First-principles data

[r²SCAN] Mn2Fe5Al (R-3m), (10-11) slab: work function φ = 4.04 eV
[r²SCAN] Sc6Co2H (P21/c), (100) slab, without spin polarization: work function φ = 3.14 eV
[r²SCAN] MgRh6As4 (P-6m2), (11-22) slab: work function φ = 4.39 eV
[r²SCAN] Hf4GaN2 (P63/mmc), (0001) slab: work function φ = 4.55 eV